Computed values

An O atom (neighbours Ga at 2.00 Å (which has 6 O), In at 2.17 Å (4 O), In at 2.21 Å (5 O), Ga at 2.23 Å (4 O); 2.57 Å from the defect) at an O vacancy holding one H (charge +1; as H on metal; the missing O was bonded to 2 In and 1 Ga; nearest metals Ga at 1.9 Å, In at 2.1 Å, In at 2.7 Å, In at 3.5 Å and In at 3.6 Å) in InGaZnO4 in the amorphous state was studied in LAK on r²SCAN geometries (remark: such values missed their lab check; a learned potential made the glass), where its quadrupole coupling C_Q of ¹⁷O equals 3.34 MHz and its field-gradient asymmetry η equals 0.37.